First-principles data

CF₃CHO(ads) → CF₃CO(ads) + H(ads) on the Ir(211) surface / optB88-vdW//rev-vdW-DF2 (remark: the same calculation in rev-vdW-DF2 missed its lab check) / reaction barrier measured from the adsorbed reactant: 0.33 eV / apparent activation energy relative to the gas-phase reactant: -1.59 eV
NH₂- and NH-covered beta-phase Si₃N₄(0001) (6.0 and 6.0 per nm², respectively), Hf atom (in C12H30HfN3; bonded to 3 N, and to 2 N of the surface) of the adsorbed product of the step N-H* + Hf(NEt2)4 → N-Hf(NEt2)3* + HNEt2, surface coverage 0.67 nm⁻² / r2SCAN on r2SCAN+rVV10 geometries (remark: the product may have lower forms) / ground-state q_Bader(Hf): 2.39 e / final-state Bader charge of Hf, including the core-hole charge: 2.37 e / screening electrons gained by the adsorbate with the core hole (Bader count, which overstates charge transfer): 0.31
gas-phase dissociative electron attachment e⁻ + n-C3F7I → CF3CFCF2I⁻ (as loosely held pieces) + F, parent molecule: heptafluoro-1-iodopropane / B2GP-PLYP-D3(BJ)//ωB97X-D3(BJ) (remark: not checked against measurements) / Eth (thermochemical, 0 K): 1.28 eV
amorphous InGaZnO4 of low density (5.24 g/cm³), O atom (bonded to 1 In and 3 Zn; 2.84 Å from the defect) at an O vacancy holding two H (charge +2; as one H on metal and a hydroxyl; the missing O was bonded to 1 In, 1 Ga and 1 Zn; nearest metals Ga at 1.6 Å, Zn at 2.0 Å, Zn at 3.0 Å, In at 3.0 Å and In at 3.6 Å) / DFT-r2SCAN (remark: such values missed their lab check; a learned potential made the glass) / nuclear quadrupole coupling constant C_Q of ¹⁷O: 2.67 MHz / η (EFG): 0.67
MgO (space group Fm-3m), recoiling Mg atom, bonded to 6 O, 184-atom cell at 0 K, kicked along [-0.1 0.11 -1], 8° from pointing at a bonded neighbour, on a line that passes 0.3 Å from the O atom 2.1 Å ahead, one trajectory after a recoil of 97.2 eV / r2SCAN molecular dynamics / PKA kinetic energy at t = 3.25 fs: 82.95 eV / PKA kinetic energy at t = 4.5 fs: 55.98 eV / PKA kinetic energy at t = 6.9 fs: 16.77 eV / PKA kinetic energy at t = 10.3 fs: 11.09 eV / PKA kinetic energy at t = 15.1 fs: 7.57 eV / PKA kinetic energy at t = 22.96 fs: 3.07 eV
gas-phase reaction HN(CH3)2 + SiH(NH2)3 → H2 + Si(NH2)3(N(CH3)2), second reactant: a molecular model of a hydride on nitride; surface modeled: silicon nitride / transition-state theory with Eckart tunneling on ωB97M-V//ωB97X-D3(BJ) (remark: not checked against measurements) / log10 per-collision reaction probability (HPL, 100 °C): -20.9 / log10 per-collision reaction probability (HPL, 200 °C): -18.0 / log10 per-collision reaction probability (HPL, 300 °C): -16.0 / log10 per-collision reaction probability (HPL, 400 °C): -14.5
a-WO₃ with 4.1 OH/nm² (W native oxide model), reaction Ru(acac)2(CO)2 → Ru(acac)(CO)2* + acac* (Ru(acac)2(CO)2 = bis(acetylacetonato)dicarbonylruthenium), cell footprint 1.46 nm² / HSE06-D3(BJ)//r2SCAN+rVV10 (remark: not checked against measurements; one patch of a glass that a learned potential made) / ΔE_rxn (separated reactants → adsorbed products): -0.09 eV
tetragonal (P42/nmc) ZrO2 with La on 6.25% of the cation sites, Y on 6.25% of the cation sites and compensating vacancies on 3.12% of the O sites, stress-free, one quasi-random Zr28La2Y2O62 cell / DFT-HSE06 (remark: the same calculation in r2SCAN+rVV10 missed its lab check) / εr^S (static, mean): 37.6 / lowest principal static dielectric constant at constant strain: 24.4 / intermediate principal value of the clamped static dielectric tensor: 37.3 / maximum principal value of the clamped static dielectric tensor (constant strain): 51.1
oxygen interstitial (O_i) in a-In-Ga-Zn-O with In:Ga:Zn = 1:1:2, peroxo site, q = 0 geometry: d(O–Ga) = 1.89 and 1.97 Å, d(O′–Zn) = 2.10 Å, d(O′–In) = 2.14 Å / DFT-r2SCAN (remark: a learned potential made the glass; not checked against measurements, and a related check on crystals missed; a single hole may be bound too weakly; one site in one model; includes a lasting rearrangement of the glass) / effective correlation energy U_eff: -0.38 eV
Ru–Cd pair (neutral atoms, isolated), lowest state found, repulsive part of V(R), classical collision of moving Cd with stationary Ru, lab-frame projectile energy / scalar-relativistic r2SCAN (remark: not checked against measurements) / stopping cross section due to elastic nuclear collisions at 211 eV: 538 eV Å² / stopping cross section due to elastic nuclear collisions at 634 eV: 1020 eV Å² / stopping cross section due to elastic nuclear collisions at 2112 eV: 1940 eV Å² / stopping cross section due to elastic nuclear collisions at 6337 eV: 3210 eV Å²
Sn on Zn's site with added H near the interface of amorphous Al2O3 on amorphous InGaZn4O7, 0.3 Å into the amorphous InGaZn4O7 from interface 1 / DFT-HSE06 (remark: one site in one model; not checked against measurements) / H binding energy relative to interstitial H 6.9 Å into a-InGaZn₄O₇, positive if bound, EF at the CBM of a-InGaZn₄O₇: 0.46 eV
MnP-type NiSi (space group Pnma), He migration by the interstitial mechanism, path: the lowest for long-range travel along one line / DFT-r2SCAN (remark: not checked against measurements) / barrier height for migration: 0.88 eV / activation volume for migration (positive when the barrier increases with pressure): 3.9 Å^3 / slope of migration energy vs. tensile biaxial strain in the (001) plane: -14 meV/% / slope of the hopping barrier versus tensile strain for uniaxial loading along [100]: -17 meV/%
single Ru atom on suspended pristine single-layer h-BN, 4% biaxial tension applied / HSE06+rVV10 on r2SCAN+rVV10 geometries (remark: not checked against measurements) / cross-layer diffusion barrier starting at the landing site: 4.78 eV
reaction Mo((CH3)3CN)2(N(CH3)2)2(g) + 14 N2H4(g) → Mo(s) + HN(CH3)2(g) + CH3NCH2(g) + 8 HCN(g) + 22 NH3(g) / r2SCAN+rVV10//rev-vdW-DF2 (remark: this method missed its lab check, putting depositions too far uphill) / reaction energy (electronic): -6.40 eV / ΔrG at 200 °C, pi = 1 bar for every gas: -20.40 eV / ΔrG at 300 °C, pi = 1 bar for every gas: -22.99 eV / ΔrG at 400 °C, pi = 1 bar for every gas: -25.57 eV
fcc Ni, substitutional manganese atom (Mn_Ni) / DFT-PBEsol (remark: the same calculation in RPBE missed its lab check) / isotropic elastic dipole (positive for lattice expansion): 2.3 eV
Si(100)-(2×1), with one F on each dimer atom, etch step (*Ge)SiF3 + *Ge-F → *Ge + *Ge + SiF4(g) (SiF4 leaving, with a neighbour's F; once the site has reacted with 2 F2; Ge in place of two of the site's Si neighbours), 1.18 nm² cell / RPBE//r2SCAN+rVV10 (remark: r2SCAN+rVV10 missed its lab check on desorption) / energy of reaction with the products at infinite separation: -1.47 eV / ΔE_des of the gaseous product: -0.26 eV
SO2 adsorbed on a free monolayer of MoS2, coverage 0.72 per nm², intact / ωB97M-V//r2SCAN+rVV10 (remark: not checked against measurements) / E_ads (negative for stable adsorption): -0.24 eV
monoclinic ZrO₂ (space group P2₁/c), nitrogen in an interstitial position (Nᵢ), charge 0, spin 1/2, about C1 symmetry, nucleus: Zr with 7 O at 2.05 to 2.35 Å and 1 N at 2.74 Å, 2.74 Å from the atom with the most spin / r2SCAN on HSE06 geometries (remark: this charge is never the stable one; the isotropic part is numerically unsure by about 3 MHz; the isotropic part lacks core polarization; in a test radical the isotropic part was over 25% off the all-electron value) / isotropic component of the ⁹¹Zr hyperfine tensor: 6.08 MHz
RhAl (space group Pm-3m), one B atom captured by the Al monovacancy, B with 4 Rh and 1 Al neighbors / DFT-r2SCAN / q_Bader(B): 0.03 e / Bader atomic volume of boron: 8.7 Å^3
monoclinic (P21/c) HfO2 with Ti on 6.25% of the cation sites, clamped to the polar phase's (001) plane at +3% biaxial strain, in its own lowest orientation, one quasi-random Hf30Ti2O64 cell / DFT-PBEsol (remark: not checked against measurements) / shortest pseudocubic lattice parameter: 5.058 Å / second-longest pseudocubic lattice parameter: 5.148 Å / largest of the three pseudocubic cell lengths: 5.375 Å
gaseous RuEt(CO)2, name: dicarbonyl(ethyl)ruthenium / binary-encounter-Bethe (BEB) theory on Hartree-Fock orbitals with an ωB97M-V threshold (remark: not checked against measurements; Hartree-Fock's electronic state may differ from DFT's) / electron collisional ionisation rate coefficient in a Maxwellian plasma with kT_e = 2 eV: 4.7e-16 m³/s / electron collisional ionisation rate coefficient in a Maxwellian plasma with kT_e = 3 eV: 3.3e-15 m³/s / electron collisional ionisation rate coefficient in a Maxwellian plasma with kT_e = 5 eV: 2e-14 m³/s / electron collisional ionisation rate coefficient in a Maxwellian plasma with kT_e = 10 eV: 1e-13 m³/s
a shorted capacitor of wurtzite GaN (0001) between Si-ended NiSi2(111) electrodes, 8 cation planes thick, fluorite-type NiSi2 strained to fit the film, abrupt single-domain model / LDA on r2SCAN+rVV10 geometries (remark: the same calculation in r2SCAN+rVV10 missed its lab check; carriers spilled into the film in r2SCAN+rVV10, so barriers and fields reflect a pinned band edge, not the interface; includes any change in the interface's bonding) / electron barrier with polarization pointing away from the electrode minus that with it pointing toward the electrode: -0.98 eV
solution reaction HF + Si(OH)₃(OAl(OH)₂(H₂O)) → SiF(OH)₃ + Al(OH)₃(H₂O) (solvent: water), non-ionized species at 1 mol·L⁻¹ in pure water, solvent not modeled explicitly / ωB97M-V/C-PCM//B3LYP-D4 (remark: checked against only a few measurements) / ΔG at 25 °C: -8.9 kJ/mol
theta-Al2O3 (space group C2/m), As migration by the interstitial mechanism, path: the lowest for long-range travel along one line, charge -1 / DFT-HSE06 (remark: a rival form or path lies close; not checked against measurements) / activation volume for migration (positive when the barrier increases with pressure): -4.4 Å^3 / slope of migration energy vs. tensile biaxial strain in the (001) plane: 197 meV/% / slope of the hopping barrier versus tensile strain for uniaxial loading along [100]: 47 meV/%